Computed values

Compound; Space group; Functional; Average volume per atom [Å³/atom]
monoclinic Nb2ZnCdS7; No. 5; MACE-MPA-0+D3(BJ) (machine-learned potential); 24.0